[SevenNet-l3i5 (machine-learned potential)] hexagonal TaCoAl (space group P-62m, no. 189): min. optical phonon freq. at Γ (imag. as negative) = 87.07 cm⁻¹
[PBEsol] tetragonal ordered Sc₀.₅Ga₀.₂₅Al₀.₂₅N (space group I-4, no. 82), +1.5% strain applied along the [110] axis: min. optical phonon freq. at Γ (imag. as negative) = 223.4 cm⁻¹, relative permittivity εr (electronic contribution, averaged over directions) = 6.251, isotropically averaged refractive index n(λ → ∞) = 2.500
[PET-MAD-S 1.6 (machine-learned potential)] tetragonal ordered ZnSe₀.₂Te₀.₈ (space group I-4, no. 82): min. optical phonon freq. at Γ (imag. as negative) = 68.94 cm⁻¹
[HSE06] cubic HfPdPtAl (space group F-43m, no. 216): min. optical phonon freq. at Γ (imag. as negative) = 48.12 cm⁻¹
[MACE-MPA-0 (machine-learned potential)] tetragonal Zr₂CrIr₂CuGa₂ (space group P-4m2, no. 115): min. optical phonon freq. at Γ (imag. as negative) = 42.51 cm⁻¹
[PET-OMat-S (machine-learned potential)] cubic WIr₇ (space group Fm-3m, no. 225): min. optical phonon freq. at Γ (imag. as negative) = 88.52 cm⁻¹
[PET-OMat-S (machine-learned potential)] Fe3Zn (space group R-3m): min. optical phonon freq. at Γ (imag. as negative) = 100.5 cm⁻¹
[SevenNet-0 (machine-learned potential)] NbMn3Pd12 (space group P4/mmm): min. optical phonon freq. at Γ (imag. as negative) = 45.71 cm⁻¹
[PBEsol] hexagonal TaZrSe₂ (space group P6₃/mmc, no. 194): min. optical phonon freq. at Γ (imag. as negative) = 11.15 cm⁻¹
[MACE-MPA-0 (machine-learned potential)] rhombohedral Ti₇Ge₄ (space group R-3m, no. 166): min. optical phonon freq. at Γ (imag. as negative) = -33.11 cm⁻¹
[rVV10] SnClF3 (space group Cmcm), at 4 GPa: min. optical phonon freq. at Γ (imag. as negative) = 51.42 cm⁻¹
[PBEsol] hexagonal Ga₅C₃N (space group P6₃mc, no. 186): min. optical phonon freq. at Γ (imag. as negative) = 47.97 cm⁻¹
[PET-OMat-S (machine-learned potential)] Rh6AgAuZn4 (space group I4/mmm): min. optical phonon freq. at Γ (imag. as negative) = 65.41 cm⁻¹
[MACE-MPA-0 (machine-learned potential)] rhombohedral Pb₃NiO₄ (space group R-3c, no. 167): min. optical phonon freq. at Γ (imag. as negative) = -176.4 cm⁻¹
[MACE-MPA-0 (machine-learned potential)] trigonal YLuSc₂O₆ (space group P-3m1, no. 164): min. optical phonon freq. at Γ (imag. as negative) = 70.77 cm⁻¹
[PET-OMat-S (machine-learned potential)] NaCoC4O4 (space group I-4m2): min. optical phonon freq. at Γ (imag. as negative) = 37.27 cm⁻¹
[LDA] Ca2AuO2Cl (space group R-3m): min. optical phonon freq. at Γ (imag. as negative) = 79.23 cm⁻¹, relative permittivity εr (electronic contribution, averaged over directions) = 4.417, isotropically averaged refractive index n(λ → ∞) = 2.102, optical anisotropy Δn (ne − no) = -0.121
[SevenNet-0 (machine-learned potential)] Sc4CGa2 (space group I4/mmm): min. optical phonon freq. at Γ (imag. as negative) = 79.68 cm⁻¹
[PET-OMat-S (machine-learned potential)] orthorhombic FeCoPt (space group Pnma, no. 62): min. optical phonon freq. at Γ (imag. as negative) = 86.43 cm⁻¹
[SevenNet-l3i5 (machine-learned potential)] rhombohedral Au₄Co₃IrTe₈ (space group R-3m, no. 166): min. optical phonon freq. at Γ (imag. as negative) = -40.06 cm⁻¹
[rVV10] CO2 (space group P42/mnm), at 1 GPa: min. optical phonon freq. at Γ (imag. as negative) = 120.2 cm⁻¹
[PBEsol] cubic BaPdZn₃ (space group Pm-3m, no. 221): min. optical phonon freq. at Γ (imag. as negative) = -34.24 cm⁻¹
[PET-OMat-S (machine-learned potential)] TiNb3C4 (space group Pmm2): min. optical phonon freq. at Γ (imag. as negative) = -79.64 cm⁻¹
[MACE-MPA-0 (machine-learned potential)] orthorhombic SnGaBO₄ (space group Pnma, no. 62): min. optical phonon freq. at Γ (imag. as negative) = 70.91 cm⁻¹